DFT results

[HSE06 at r2SCAN's lattice] zinc-blende GaAs (F-43m), B on Ga's site next to Zn on Ga's site, charge -1, Cs symmetry: ⟨d(B–As)⟩ (defect B, 4 neighbors, 64-site cell, 1 k-point) = 2.166 Å